RPBE run on Ir2SiZn [P4/mmm], (102) facet finished: ΔE_H (RPBE) = -0.55 eV, energy of adsorption of OH (GGA-RPBE) = -0.18 eV, RPBE adsorption energy of H relative to that of OH = -0.37 eV
r2SCAN meta-GGA run on GdGeTa [P4/nmm] finished: shear modulus G = 59 GPa, modulus of elasticity = 151 GPa
r2SCAN meta-GGA run on Ba2Pd7 [R-3m], (10-11) surface finished: work function Φ = 2.69 eV
r2SCAN meta-GGA run on CoFe5Ga6 [P2/m] finished: shear modulus G = 71 GPa, modulus of elasticity = 183 GPa
r2SCAN meta-GGA run on AgPd2Pr2 [P4/mbm] finished: D_calc = 8.47 g/cc, decomposition energy (negative if stable) = 21 meV atom⁻¹, D(E_F) = 0.68 per eV per atom
RPBE run on CrB-type BNb, (010) facet finished: ΔE_H (RPBE) = -0.79 eV
r2SCAN meta-GGA run on N8Ti5Y3 [R-3m], (01-12) facet finished: surface energy per unit area = 1.11 J m-2
r2SCAN meta-GGA run on spinel MgRh2O4 [Fd-3m], (100) surface (remark: may be polar) finished: surface energy per unit area = 1.93 J m-2
r2SCAN+rVV10 run on BrCaS2Sb [Pnma] finished: formation energy = -1.34 eV atom⁻¹
r2SCAN+rVV10 run on thortveitite (O7Sc2Si2) [C2/m] finished: electron effective mass m* = 2.12 m₀
DFT (PBEsol) run on Cu4Hf3Si2 [P-62m] finished: shear modulus G = 89 GPa, modulus of elasticity = 225 GPa
r2SCAN meta-GGA run on MgB7 [Imma] finished: magnetic moment = 0.00 μB per atom